Ni$_{2}$SiO$_{4}$ spinel, double counting: following, bands: r2scan, kelvin: 600, wavelength: 633 | r²SCAN+DMFT at 600 K with no U on the anions | E$_{g}$ (paramagnetic, DMFT optics): 4.4 eV | DMFT-calculated reflectivity R at λ = 633 nm: 9 % | optical absorption coefficient α at λ = 633 nm (DMFT): 0.0 per μm | optical absorption edge of the insulator at α = 5 μm⁻¹ from dynamical mean-field theory: 5.2 eV | α$_{sol}$ (200 nm film, DMFT): 0.0 %
CaFeTeO$_{6}$ (#5), double counting: following, bands: pbesol, kelvin: 600, wavelength: 633 | PBEsol+DMFT at 600 K with no U on the anions | E$_{g}$ (paramagnetic, DMFT optics): 0.5 eV | DMFT-calculated reflectivity R at λ = 633 nm: 16 % | optical absorption coefficient α at λ = 633 nm (DMFT): 1.4 per μm | optical absorption edge of the insulator at α = 5 μm⁻¹ from dynamical mean-field theory: 2.3 eV | DMFT solar absorptance of an insulating film 200 nm thick: 39 %
LiCrTiO$_{4}$ (#95), double counting: following, bands: r2scan, kelvin: 600, wavelength: 633 | r²SCAN+DMFT at 600 K with no U on the anions | E$_{g}$ (paramagnetic, DMFT optics): 2.0 eV | DMFT-calculated reflectivity R at λ = 633 nm: 15 % | optical absorption coefficient α at λ = 633 nm (DMFT): 0.2 per μm | optical absorption edge of the insulator at α = 5 μm⁻¹ from dynamical mean-field theory: 2.7 eV | DMFT solar absorptance of an insulating film 200 nm thick: 17 %